Relaxed structures from a DFT study of an ordered monolayer of the amine C18H39N (R-NH2 → RNH2*, R = octadecyl) on bare GaN(10-10)

They can include metastable forms, forms that only their symmetry keeps from distorting, and reference structures, such as a clean host or a free molecule. Many lattices were held, and may come from another functional. Learned potentials proposed many of the starting structures, and made any amorphous part.

A slab (36 C, 24 Ga, 78 H and 26 N atoms), relaxed in rev-vdW-DF2 with the first 24 atoms held:
164
Lattice="8.3763 4.5474 0 -2.4687 4.5474 0 0 0 54" pbc="T T F"
N 0.464 2.475 1
N 3.256 3.991 1
N 6.048 5.507 1
Ga 1.319 0.9 1.248
Ga 4.111 2.416 1.248
Ga 6.903 3.932 1.248
Ga -1.228 2.262 1.797
Ga 1.564 3.777 1.797
Ga 4.356 5.293 1.797
N -2.155 3.97 1.881
N 0.637 5.486 1.881
N 3.429 7.002 1.881
N -0.935 1.723 3.729
N 1.857 3.239 3.729
N 4.649 4.754 3.729
Ga -0.011 0.02 3.779
Ga 2.781 1.536 3.779
Ga 5.573 3.052 3.779
Ga 0.163 3.03 4.622
Ga 2.955 4.546 4.622
N -0.769 4.747 4.649
Ga 5.747 6.062 4.622
N 2.023 6.263 4.649
N 4.815 7.778 4.649
Ga 1.395 0.761 6.521
Ga 4.179 2.273 6.517
N 0.449 2.472 6.503
Ga 6.984 3.8 6.511
N 3.25 3.993 6.488
N 6.061 5.518 6.489
Ga 1.542 3.792 7.406
Ga 4.36 5.318 7.377
N 0.619 5.512 7.445
N 3.424 7.028 7.419
N 6.203 8.543 7.445
Ga 7.134 6.824 7.458
N 4.668 4.746 9.234
Ga 0.049 0.033 9.31
Ga 5.547 3.011 9.285
N 1.86 3.231 9.292
N 7.431 6.267 9.336
Ga 0.324 6.053 9.364
Ga 2.899 4.699 9.925
N 4.83 7.764 10.149
Ga 0.123 3.123 10.178
N 2.021 6.292 10.23
N -0.782 4.768 10.266
Ga 5.718 6.029 10.259
H 4.637 8.069 11.113
H 1.096 1.316 11.516
N 0.713 2.237 11.93
H 5.324 4.27 11.94
N 5.475 5.282 11.999
H 2.694 2.894 12.162
H 1.35 4.983 12.421
H -0.101 2.011 12.514
C 1.763 2.874 12.762
H 6.353 7.75 12.818
C 1.398 4.268 13.264
H 7.166 5.358 13.336
C 6.083 5.633 13.268
H 1.977 2.216 13.625
C 5.939 7.112 13.628
H 0.387 4.24 13.713
H 4.861 7.359 13.692
H 3.42 4.746 13.85
H 5.61 5.044 14.08
H 2.25 6.891 14.087
C 2.411 4.744 14.306
H 0.87 0.475 14.619
H -0.651 2.659 14.852
C 2.119 6.129 14.881
C 6.646 7.434 14.947
H 2.445 4.01 15.137
H 1.056 6.185 15.189
C -1.896 4.326 15.428
H 7.878 4.53 15.623
H 6.274 6.748 15.734
H 4.064 6.391 15.8
H 5.379 4.073 15.933
C 2.997 6.463 16.088
H 1.467 2.232 16.424
H -0.005 4.452 16.473
C 5.197 3.292 16.695
C -1.078 4.629 16.683
H 2.847 5.688 16.866
H 4.125 3.376 16.959
C 1.202 1.502 17.216
H 0.13 1.673 17.436
H -1.349 3.905 17.478
H 6.047 5.738 17.733
H 4.649 8.008 17.684
C 6.046 3.584 17.933
H 2.095 3.94 18.244
H 0.636 6.172 18.242
C 2.032 1.787 18.467
C 5.819 4.982 18.509
H 4.745 5.113 18.747
H 3.363 7.374 18.712
C 1.837 3.197 19.024
H 0.765 3.359 19.249
H 1.776 1.047 19.251
H 7.728 5.124 19.523
H 6.688 7.423 19.528
C 6.655 5.271 19.756
H 3.739 3.307 20.054
H 2.73 5.622 20.074
C 2.667 3.469 20.279
C 6.445 6.679 20.313
H 6.415 4.527 20.541
H 5.372 6.828 20.545
C 2.472 4.873 20.849
H 2.409 2.721 21.056
H 1.4 5.034 21.074
H -0.024 2.27 21.331
H -1.055 4.574 21.333
C -1.097 2.422 21.561
H 4.374 4.979 21.88
H 3.364 7.292 21.907
C -1.303 3.831 22.117
C 3.302 5.138 22.106
H 7.033 6.227 22.346
H 6.001 8.531 22.346
C 3.107 6.541 22.68
H 3.044 4.387 22.879
H 2.034 6.7 22.906
H 2.063 1.721 23.148
H 0.602 3.956 23.141
C -0.47 4.115 23.367
H 6.471 4.409 23.735
H 5.008 6.642 23.711
C -0.668 5.524 23.926
C 3.936 6.804 23.937
H 0.728 1.138 24.146
H -0.724 3.374 24.15
C 6.214 3.66 24.511
H 5.143 3.822 24.74
H 3.677 6.053 24.71
H 2.731 3.399 24.995
H 1.229 5.627 24.968
C 0.156 5.793 25.185
H 7.133 6.074 25.547
H 5.652 8.297 25.531
C 2.431 2.65 25.755
C 7.051 3.923 25.763
H 1.355 2.826 25.941
H -0.111 5.046 25.959
C 6.876 5.332 26.329
H 4.32 7.728 26.542
H 5.809 5.504 26.568
H 4.292 2.713 26.855
H 3.331 5.066 26.879
C 3.217 2.893 27.044
H 0.414 0.88 27.333
H -0.564 3.222 27.367
C 3.019 4.299 27.609
C 7.725 5.601 27.574
H 2.912 2.144 27.799
H 1.959 4.485 27.847
C -0.833 2.467 28.124
H 7.468 4.861 28.355
H 6.495 7.197 28.41
H 3.604 4.455 28.529
H -0.205 2.643 29.012

A slab (36 C, 24 Ga, 78 H and 26 N atoms), relaxed in rev-vdW-DF2 with the first 24 atoms held:
164
Lattice="8.3763 4.5474 0 -2.4687 4.5474 0 0 0 54" pbc="T T F"
N 0.464 2.475 1
N 3.256 3.991 1
N 6.048 5.507 1
Ga 1.319 0.9 1.248
Ga 4.111 2.416 1.248
Ga 6.903 3.932 1.248
Ga -1.228 2.262 1.797
Ga 1.564 3.777 1.797
Ga 4.356 5.293 1.797
N -2.155 3.97 1.881
N 0.637 5.486 1.881
N 3.429 7.002 1.881
N -0.935 1.723 3.729
N 1.857 3.239 3.729
N 4.649 4.754 3.729
Ga -0.011 0.02 3.779
Ga 2.781 1.536 3.779
Ga 5.573 3.052 3.779
Ga 0.163 3.03 4.622
Ga 2.955 4.546 4.622
N -0.769 4.747 4.649
Ga 5.747 6.062 4.622
N 2.023 6.263 4.649
N 4.815 7.778 4.649
Ga 1.387 0.759 6.515
Ga 4.192 2.28 6.516
N 0.446 2.469 6.495
Ga 6.985 3.792 6.519
N 3.253 3.994 6.49
N 6.063 5.515 6.497
Ga 1.536 3.788 7.385
Ga 4.362 5.318 7.393
N 0.618 5.508 7.425
N 3.422 7.028 7.433
Ga -1.236 2.275 7.463
N -2.163 3.996 7.452
Ga 2.83 1.542 9.297
N 1.846 3.218 9.256
N 4.668 4.742 9.27
N 7.436 6.256 9.339
Ga 3.14 7.567 9.345
Ga 5.862 9.063 9.324
Ga 2.873 4.68 9.886
N -0.745 4.728 10.146
Ga 5.687 6.136 10.202
N 2.02 6.276 10.211
Ga 0.176 3.008 10.261
N 4.808 7.793 10.27
H -0.881 5.055 11.114
H 6.506 4.246 11.529
N 5.856 5.006 11.932
H 4.954 4.526 12.045
N 0.496 2.58 12.067
H 0.338 1.612 12.347
H 3.289 2.109 12.472
H 1.851 4.139 12.458
C 1.467 3.215 12.944
H 6.791 6.491 13.118
H 5.658 8.855 13.09
C 2.642 2.312 13.348
C 6.334 5.498 13.254
H 2.227 1.332 13.661
H 0.983 3.579 13.882
C 7.354 4.531 13.853
H 5.467 5.621 13.926
H 4.398 8.107 14.063
H 3.915 3.852 14.211
H 2.829 6.314 14.232
C 3.459 2.884 14.508
H -1.001 3.93 14.824
H 0.097 1.511 14.898
C 2.078 6.492 15.029
C 8.03 5.067 15.112
H 1.628 5.502 15.242
H 2.773 3.131 15.344
C -1.731 4.127 15.635
H 7.273 5.24 15.902
H 6.196 7.692 15.88
H 5.689 3.453 16.094
H 4.601 5.878 16.08
C 2.766 7.01 16.294
H 1.932 1.099 16.609
H 0.824 3.528 16.584
C -0.994 4.668 16.858
C 3.83 6.065 16.854
H 4.466 2.641 17.071
H 3.372 5.079 17.063
C 0.083 3.722 17.385
H -0.372 2.739 17.618
H -1.725 4.875 17.665
H 6.335 5.461 17.893
H 4.957 7.582 17.914
C 4.506 6.592 18.121
H 2.628 3.122 18.369
H 1.257 5.237 18.391
C 0.801 4.254 18.623
C 5.576 5.653 18.677
H 5.123 4.668 18.902
H 3.736 6.771 18.898
C 1.875 3.309 19.16
H 1.421 2.324 19.381
H 0.057 4.45 19.42
H 8.099 5.056 19.679
H 6.726 7.177 19.701
C 6.274 6.191 19.927
H 4.403 2.709 20.17
H 3.027 4.825 20.189
C 2.574 3.839 20.411
C 7.349 5.251 20.472
H 6.896 4.268 20.704
H 5.52 6.381 20.716
C 3.646 2.898 20.957
H 3.193 1.912 21.18
H 1.818 4.028 21.199
H 0.14 2.224 21.482
H -0.963 4.648 21.464
C -0.316 1.242 21.714
H 4.79 4.421 21.985
H 3.702 6.854 21.976
C 4.339 3.434 22.208
C -1.712 4.845 22.257
H 7.312 5.986 22.507
H 6.208 8.41 22.488
C 2.943 7.045 22.761
H 3.58 3.623 22.994
H 2.492 6.06 22.987
H 1.923 1.815 23.271
H 0.824 4.243 23.26
C 1.466 0.832 23.5
H 6.562 4.022 23.78
H 5.461 6.448 23.797
C 0.067 4.435 24.047
C 3.635 7.588 24.011
H 0.715 1.03 24.292
H -0.39 3.452 24.27
C 4.699 6.65 24.577
H 5.342 3.242 24.79
H 4.241 5.669 24.808
H 2.609 3.857 25.093
H 1.22 5.95 25.08
C 0.762 4.966 25.301
H 7.212 6.053 25.606
H 5.847 8.178 25.59
C 5.39 7.197 25.825
C 1.826 4.022 25.859
H 1.374 3.028 26.043
H 0.001 5.16 26.082
C 6.457 6.261 26.39
H 5.998 5.283 26.632
H 4.63 7.4 26.606
H 4.335 3.396 26.964
H 2.933 5.517 26.963
C 2.477 4.527 27.148
H 0.616 1.099 27.422
H -0.755 3.238 27.387
C -1.216 2.264 27.632
C 3.53 3.567 27.7
H 3.088 2.585 27.935
H 1.691 4.693 27.909
C -0.153 1.314 28.183
H 6.406 7.02 28.414
H 7.778 4.897 28.48
H 3.996 3.956 28.619
H 0.356 1.736 29.064

A slab (18 C, 16 Ga, 39 H and 17 N atoms), relaxed in rev-vdW-DF2 with the first 16 atoms held:
90
Lattice="5.5842 3.0316 0 -2.4687 4.5474 0 0 0 54" pbc="T T F"
N 0.464 2.475 1
N 3.256 3.991 1
Ga 1.319 0.9 1.248
Ga 4.111 2.416 1.248
Ga -1.228 2.262 1.797
Ga 1.564 3.777 1.797
N -2.155 3.97 1.881
N 0.637 5.486 1.881
N -0.935 1.723 3.729
N 1.857 3.239 3.729
Ga -0.011 0.02 3.779
Ga 2.781 1.536 3.779
Ga 0.163 3.03 4.622
Ga 2.955 4.546 4.622
N -0.769 4.747 4.649
N 2.023 6.263 4.649
Ga 1.394 0.76 6.518
Ga 4.187 2.277 6.512
N 0.46 2.479 6.501
N 3.257 3.992 6.488
Ga 1.566 3.803 7.41
Ga 4.334 5.305 7.416
N 0.63 5.514 7.431
N 3.409 7.023 7.434
N 1.885 3.236 9.282
Ga -2.439 4.557 9.32
N 4.638 4.728 9.299
Ga 0.298 6.046 9.314
Ga 0.101 3.153 9.936
N -0.77 4.749 10.201
N 2.036 6.236 10.166
Ga 2.961 4.529 10.297
H 1.819 6.638 11.101
N 3.273 3.774 12.003
H 1.216 3.297 12.197
H 0.028 5.739 12.463
H 3.947 4.279 12.583
C 2.149 3.291 12.811
C 2.349 1.864 13.328
H 0.24 1.462 13.584
H -1.108 3.81 13.682
H 1.92 3.97 13.658
H 3.28 1.831 13.926
C 1.178 1.357 14.166
C -1.132 4.445 14.589
H 3.537 4.891 15.01
H 2.367 7.133 15.049
H 1.048 1.994 15.063
H -0.148 4.311 15.08
C 3.353 6.984 15.528
C 3.513 5.517 15.924
H -1.085 2.342 16.407
H 2.664 2.914 16.357
H -2.247 4.579 16.441
H 1.431 5.123 16.367
C 2.417 5.004 16.857
C 2.61 3.545 17.265
H 0.531 3.122 17.68
H -0.69 5.474 17.708
H 3.593 3.43 17.763
H 2.377 5.637 17.764
C 1.511 3.02 18.186
C 1.714 1.566 18.609
H -0.369 1.155 19.021
H 2.693 1.464 19.117
H -1.607 3.495 19.054
H 1.448 3.66 19.087
C 0.611 1.046 19.528
C -1.668 4.138 19.953
H 0.55 1.686 20.429
H 3.006 4.555 20.426
H 1.829 6.778 20.357
H -0.692 4.028 20.464
C 2.804 6.665 20.87
C 2.975 5.214 21.315
H 2.079 2.637 21.84
H 0.888 4.874 21.76
H 3.957 5.093 21.811
H 2.744 7.315 21.764
C 1.868 4.749 22.26
C 2.016 3.302 22.724
H -0.087 2.974 23.088
H 1.839 5.416 23.144
H 1.074 0.708 23.197
H 2.979 3.182 23.259
C 0.871 2.837 23.625
C 1.007 1.382 24.067
H 0.814 3.493 24.512
H 0.149 1.059 24.678
H 1.921 1.234 24.666

A slab (18 C, 16 Ga, 39 H and 17 N atoms), relaxed in rev-vdW-DF2 with the first 16 atoms held:
90
Lattice="5.5842 3.0316 0 -2.4687 4.5474 0 0 0 54" pbc="T T F"
N 0.464 2.475 1
N 3.256 3.991 1
Ga 1.319 0.9 1.248
Ga 4.111 2.416 1.248
Ga -1.228 2.262 1.797
Ga 1.564 3.777 1.797
N -2.155 3.97 1.881
N 0.637 5.486 1.881
N -0.935 1.723 3.729
N 1.857 3.239 3.729
Ga -0.011 0.02 3.779
Ga 2.781 1.536 3.779
Ga 0.163 3.03 4.622
Ga 2.955 4.546 4.622
N -0.769 4.747 4.649
N 2.023 6.263 4.649
Ga 1.396 0.761 6.52
Ga 4.186 2.276 6.514
N 0.464 2.481 6.503
N 3.254 3.989 6.487
Ga 1.568 3.804 7.418
Ga 4.333 5.304 7.407
N 0.629 5.514 7.439
N 3.409 7.022 7.432
N 1.89 3.238 9.305
Ga -2.441 4.558 9.315
N 4.639 4.731 9.276
Ga 0.296 6.043 9.327
Ga 0.095 3.153 9.925
N -0.774 4.746 10.208
N 2.033 6.239 10.173
Ga 2.975 4.538 10.303
H 1.809 6.642 11.106
H -0.149 1.606 11.982
N 3.477 3.875 12.01
H -1.852 3.502 12.603
H 2.689 3.751 12.653
C 4.586 4.542 12.699
H 0.426 4.103 12.887
C -1.299 2.875 13.326
H 4.984 3.873 13.488
C -0.043 3.632 13.776
H 0.7 2.926 14.197
H 3.611 5.755 14.19
H 1.028 6.277 14.262
H 1.251 0.759 14.459
C -0.359 4.708 14.814
C 0.786 5.66 15.151
H 1.702 5.082 15.387
H 3.873 3.839 15.723
H -0.703 4.213 15.743
H 1.878 2.422 16.189
C 2.897 2.007 16.34
C 3.857 3.165 16.603
H 4.89 2.784 16.715
H -1.44 2.858 17.177
H 0.361 5.927 17.25
C 3.46 3.959 17.848
H 2.385 4.227 17.778
H -0.235 1.965 18.11
C 4.269 5.236 18.061
H -1.211 4.938 18.599
H 3.552 3.308 18.74
C 3.855 6.001 19.318
H 2.76 6.18 19.288
H 0.086 4.138 19.495
C -1.01 4.305 19.485
H 1.548 2.483 20.009
H 4.033 5.369 20.209
H -0.047 0.67 20.74
C -1.419 5.06 20.748
H 2.85 1.699 20.909
C 1.753 1.859 20.9
H 1.899 4.573 21.388
H -1.209 4.435 21.636
H 0.257 2.811 22.141
C 1.35 2.63 22.157
H 3.181 3.768 22.299
C 2.089 3.961 22.291
H 2.324 6.675 22.723
H 1.541 2.007 23.052
C 1.717 4.77 23.532
H 0.633 4.991 23.519
H 3.586 5.846 23.638
C 2.503 6.077 23.636
H 1.893 4.161 24.44
H 3.547 2.601 24.891
H 5.181 3.309 24.894
C 2.153 6.906 24.87
H 2.386 6.355 25.796

A slab (36 C, 40 Ga, 78 H and 42 N atoms), relaxed in rev-vdW-DF2 with the first 40 atoms held:
196
Lattice="-2.1454 10.6106 0 -8.053 1.5158 0 0 0 54" pbc="T T F"
N -2.328 0.959 1
N -7.589 3.991 1
N -4.797 5.507 1
N -2.005 7.022 1
N -7.266 10.054 1
Ga -6.734 2.416 1.248
Ga -3.942 3.932 1.248
Ga -1.15 5.448 1.248
Ga -6.411 8.479 1.248
Ga -3.619 9.995 1.248
Ga -1.228 2.262 1.797
Ga -6.489 5.293 1.797
Ga -3.697 6.809 1.797
Ga -8.957 9.841 1.797
Ga -6.165 11.357 1.797
N -4.948 2.455 1.881
N -2.155 3.97 1.881
N -7.416 7.002 1.881
N -4.624 8.518 1.881
N -9.885 11.549 1.881
N -0.935 1.723 3.729
N -6.196 4.754 3.729
N -3.404 6.27 3.729
N -8.665 9.302 3.729
N -5.873 10.818 3.729
Ga -0.011 0.02 3.779
Ga -5.272 3.052 3.779
Ga -2.48 4.567 3.779
Ga -7.74 7.599 3.779
Ga -4.948 9.115 3.779
Ga -2.63 1.514 4.622
N -6.354 1.715 4.649
N -3.561 3.231 4.649
Ga -7.89 4.546 4.622
Ga -5.098 6.062 4.622
N -8.822 6.263 4.649
Ga -2.306 7.578 4.622
N -6.03 7.778 4.649
N -3.238 9.294 4.649
Ga -7.567 10.609 4.622
N -2.327 0.956 6.482
Ga -6.657 2.266 6.526
Ga -3.866 3.794 6.512
N -7.595 3.987 6.495
Ga -1.073 5.304 6.521
N -4.793 5.512 6.496
N -2.003 7.021 6.496
Ga -6.336 8.347 6.524
Ga -3.537 9.85 6.526
N -7.271 10.063 6.501
Ga -4.011 0.766 7.412
Ga -1.25 2.257 7.414
N -4.947 2.486 7.441
N -2.175 3.983 7.439
Ga -6.507 5.319 7.37
Ga -3.702 6.848 7.402
N -7.433 7.027 7.439
N -4.642 8.546 7.438
Ga -8.98 9.866 7.417
N -9.9 11.58 7.445
N -0.951 1.709 9.283
Ga -5.286 2.991 9.322
Ga -2.435 4.551 9.304
N -6.181 4.725 9.296
N -3.389 6.243 9.291
N -8.667 9.286 9.305
N -5.842 10.824 9.28
Ga -7.723 7.59 9.357
Ga -4.916 9.1 9.371
Ga -2.156 10.593 9.387
Ga -7.977 4.668 9.945
Ga -5.185 6.229 9.907
Ga -7.619 10.748 9.941
N -6.355 1.728 10.221
N -3.546 3.211 10.208
N -8.828 6.282 10.225
Ga -2.359 7.667 10.168
N -6.041 7.803 10.219
N -3.242 9.291 10.227
Ga -2.618 1.474 10.321
H -3.74 3.505 11.177
H -1.322 5.964 11.675
H -4.216 10.373 11.794
N -2.415 0.705 12.032
N -2.022 6.692 11.978
H -7.947 3.557 12.064
H -1.272 3.189 12.244
H -2.879 6.155 12.169
H -9.172 10.795 12.211
H -7.789 9.681 12.476
C -0.682 2.412 12.768
C -8.717 10.09 12.932
H -7.711 6.455 12.967
C -1.599 1.24 13.117
H -6.29 5.425 13.072
C -1.647 7.448 13.206
H -5.965 2.181 13.277
H -4.477 1.229 13.369
H -0.979 0.428 13.547
C -7.178 5.763 13.647
H -2.576 7.878 13.619
C -5.388 1.504 13.939
H -2.246 1.586 13.953
C -8.066 4.566 13.98
H -9.296 8.263 13.96
H -6.361 8.429 13.958
H -4.931 7.416 14.108
C -8.36 10.856 14.207
H -3.315 3.3 14.415
H -4.825 4.225 14.413
H -7.477 3.807 14.529
C -5.851 7.726 14.645
H -0.805 3.378 14.681
H -9.296 11.139 14.731
C -6.733 6.508 14.901
H -7.812 10.192 14.903
C -4.221 3.518 15.016
H -5.147 10.378 15.062
C -5.009 2.227 15.23
H -3.689 9.401 15.217
H -3.491 6.153 15.482
H -7.634 6.832 15.459
H -2.031 5.157 15.576
H -6.205 5.809 15.579
C -4.624 9.681 15.743
H -5.925 2.457 15.812
H -4.415 1.545 15.871
C -5.483 8.44 15.945
C -2.951 5.434 16.129
H -1.791 1.73 16.177
H -0.336 0.742 16.312
C -3.807 4.186 16.326
H -6.415 8.726 16.474
H -4.965 7.732 16.621
H -2.222 8.074 16.569
H -8.822 8.591 16.697
C -1.265 1.025 16.848
H -4.714 4.45 16.907
H -3.254 3.457 16.951
C -4.275 10.393 17.049
H -8.617 5.197 17.249
C -1.696 7.361 17.234
H -7.162 4.208 17.396
C -2.565 6.122 17.437
H -5.21 10.68 17.57
H -3.758 9.688 17.728
H -9.049 11.532 17.665
H -7.592 10.544 17.795
C -8.091 4.497 17.927
H -3.484 6.404 17.987
C -0.902 1.741 18.146
H -2.035 5.402 18.091
H -7.383 7.154 18.313
C -8.52 10.824 18.332
H -5.931 6.165 18.485
C -9.381 9.58 18.538
H -1.83 2.033 18.676
H -0.377 1.041 18.823
H -5.675 2.868 18.762
H -4.22 1.879 18.898
C -6.865 6.46 19.004
H -2.254 8.346 19.076
C -7.731 5.221 19.223
H -8.851 8.872 19.203
C -5.148 2.163 19.433
H -6.121 9.112 19.375
H -4.688 8.105 19.586
C -8.157 11.53 19.638
H -8.662 5.513 19.749
H -7.208 4.521 19.903
H -4.458 4.827 19.86
H -3.002 3.835 19.978
C -5.628 8.418 20.083
H -9.085 11.813 20.172
C -6.516 7.194 20.298
H -7.63 10.821 20.305
H -4.821 11.078 20.442
C -3.924 4.118 20.523
C -4.785 2.874 20.735
H -3.409 10.037 20.72
H -7.45 7.506 20.806
H -6.015 6.494 20.994
H -3.228 6.806 20.954
H -1.754 5.824 21.071
C -4.373 10.36 21.149
H -5.713 3.157 21.27
H -4.253 2.17 21.403
C -5.295 9.163 21.376
C -2.694 6.078 21.587
C -3.542 4.829 21.822
H -6.235 9.5 21.852
H -4.827 8.462 22.091
H -4.159 10.898 22.086
H -4.463 5.1 22.372
H -2.995 4.123 22.474
H -2.433 6.581 22.531

A slab (36 C, 40 Ga, 78 H and 42 N atoms), relaxed in rev-vdW-DF2 with the first 40 atoms held:
196
Lattice="-2.1454 10.6106 0 -8.053 1.5158 0 0 0 54" pbc="T T F"
N -2.328 0.959 1
N -7.589 3.991 1
N -4.797 5.507 1
N -2.005 7.022 1
N -7.266 10.054 1
Ga -6.734 2.416 1.248
Ga -3.942 3.932 1.248
Ga -1.15 5.448 1.248
Ga -6.411 8.479 1.248
Ga -3.619 9.995 1.248
Ga -1.228 2.262 1.797
Ga -6.489 5.293 1.797
Ga -3.697 6.809 1.797
Ga -8.957 9.841 1.797
Ga -6.165 11.357 1.797
N -4.948 2.455 1.881
N -2.155 3.97 1.881
N -7.416 7.002 1.881
N -4.624 8.518 1.881
N -9.885 11.549 1.881
N -0.935 1.723 3.729
N -6.196 4.754 3.729
N -3.404 6.27 3.729
N -8.665 9.302 3.729
N -5.873 10.818 3.729
Ga -0.011 0.02 3.779
Ga -5.272 3.052 3.779
Ga -2.48 4.567 3.779
Ga -7.74 7.599 3.779
Ga -4.948 9.115 3.779
Ga -2.63 1.514 4.622
N -6.354 1.715 4.649
N -3.561 3.231 4.649
Ga -7.89 4.546 4.622
Ga -5.098 6.062 4.622
N -8.822 6.263 4.649
Ga -2.306 7.578 4.622
N -6.03 7.778 4.649
N -3.238 9.294 4.649
Ga -7.567 10.609 4.622
N -2.326 0.956 6.48
Ga -6.657 2.266 6.526
Ga -3.869 3.794 6.51
N -7.593 3.989 6.494
Ga -1.073 5.305 6.519
N -4.791 5.515 6.499
N -2.003 7.022 6.498
Ga -6.333 8.347 6.526
Ga -3.537 9.849 6.529
N -7.269 10.063 6.499
Ga -4.008 0.766 7.41
Ga -1.249 2.257 7.41
N -4.947 2.486 7.441
N -2.176 3.983 7.433
Ga -6.505 5.321 7.371
Ga -3.701 6.853 7.409
N -7.434 7.027 7.44
N -4.643 8.549 7.446
Ga -8.978 9.867 7.414
N -9.899 11.581 7.446
N -0.949 1.705 9.276
Ga -5.287 2.993 9.322
Ga -2.445 4.553 9.293
N -6.182 4.729 9.297
N -3.384 6.255 9.306
N -8.66 9.291 9.299
N -5.836 10.826 9.281
Ga -7.727 7.588 9.357
Ga -4.912 9.102 9.388
Ga -2.154 10.591 9.391
Ga -7.98 4.666 9.936
Ga -5.182 6.23 9.918
Ga -7.612 10.752 9.934
N -6.352 1.726 10.226
N -3.548 3.214 10.199
N -8.842 6.278 10.216
Ga -2.344 7.683 10.182
N -6.048 7.802 10.225
N -3.242 9.303 10.243
Ga -2.615 1.477 10.316
H -3.73 3.52 11.166
H -1.572 5.798 11.587
H -8.508 4.405 12.013
N -1.876 6.738 11.965
H -4.022 10.605 12.037
N -2.407 0.875 12.09
H -7.885 8.654 12.221
H -9.022 10.895 12.333
H -2.728 6.637 12.531
H -7.791 2.986 12.824
C -8.816 8.783 12.805
H -6.984 6.185 12.866
C -8.514 3.812 12.955
C -1.889 1.752 13.129
H -2.566 2.625 13.229
C -8.996 10.237 13.222
H -5.329 2.043 13.421
H -5.985 4.907 13.591
H -8.713 8.142 13.7
H -1.92 8.852 13.724
H -6.89 10.325 13.732
C -6.838 5.587 13.788
H -5.41 8.036 13.85
H -1.931 1.237 14.111
C -8.099 4.766 14.072
C -7.858 10.665 14.154
H -0.884 3.952 14.267
C -5.619 1.565 14.377
H -3.902 3.735 14.54
H -6.611 1.974 14.645
H -4.386 6.797 14.611
C -5.291 7.421 14.764
H -7.961 4.199 15.013
C -6.506 6.515 14.955
H -3.847 9.81 15.008
H -7.974 10.154 15.13
H -7.389 7.151 15.17
H -3.685 1.314 15.296
C -4.602 1.91 15.465
C -4.22 3.387 15.544
H -2.303 5.424 15.585
H -5.107 3.992 15.81
H -6.355 5.908 15.87
H -2.938 8.549 15.861
C -3.834 9.197 15.931
C -5.086 8.327 15.98
H -5.976 8.977 16.094
H -0.274 0.956 16.21
H -2.232 3.003 16.299
H -4.994 1.585 16.449
C -3.097 3.652 16.545
C -2.635 5.107 16.596
H -8.756 8.649 16.681
H -3.493 5.759 16.853
H -5.051 7.7 16.894
C -0.283 0.344 17.132
H -9.599 11.804 17.062
C -3.699 10.109 17.151
H -4.584 10.772 17.212
H -8.692 6.217 17.333
H -6.947 4.259 17.376
H -3.43 3.343 17.555
C -1.504 5.342 17.597
C -9.109 8.316 17.678
H -7.188 10.353 17.828
H -1.93 7.436 17.92
H -3.716 9.492 18.072
H -6.036 2.964 18.164
C -8.182 2.777 18.345
C -6.914 3.628 18.286
H -1.014 1.922 18.423
H -5.496 6 18.49
H -7.128 7.935 18.472
H -1.836 5.009 18.6
C -8.011 8.56 18.713
C -7.589 10.026 18.807
H -3.619 1.5 19.012
H -8.484 10.65 18.996
H -4.561 4.705 19.25
H -8.172 2.167 19.27
C -5.433 5.37 19.4
C -6.7 4.522 19.506
H -7.578 5.184 19.637
H -3.967 7.715 19.557
H -8.366 8.219 19.705
H -5.644 9.692 19.695
C -6.549 10.299 19.892
C -4.013 1.163 19.991
H -4.922 1.769 20.18
H -2.203 3.263 20.177
H -3.039 6.424 20.329
H -6.649 3.895 20.418
C -3.904 7.1 20.477
C -5.178 6.267 20.612
H -2.352 9.421 20.611
H -6.045 6.939 20.763
H -2.069 0.848 20.886
H -6.941 9.957 20.871
C -2.976 1.454 21.076
C -2.585 2.929 21.162
H -8.796 6.566 21.343
H -3.489 3.538 21.36
H -5.114 5.642 21.524
C -2.338 8.81 21.529
H -9.518 9.654 21.465
C -3.635 8.013 21.673
H -4.487 8.706 21.799
H -0.631 2.615 22.026
H -3.367 1.12 22.056
C -1.532 3.222 22.232
C -1.151 4.7 22.306
H -2.178 9.49 22.381
H -2.029 5.325 22.542
H -3.597 7.404 22.595
H -8.441 6.403 23.077
H -1.911 2.886 23.214
